DFT results

Q: What does r²SCAN+U give for Cs3CoF6 in I4/m (no spin)?
A: The ρ is 4.76 g cm⁻³.

Q: What does r²SCAN+rVV10 give for ClF5Sc2 in Cmmm, no. 65?
A: The ρ is 2.24 g cm⁻³, the decomposition energy ΔEd (compound minus competing phases) is 23 meV/atom and the atomisation energy per atom is 5.73 eV per atom.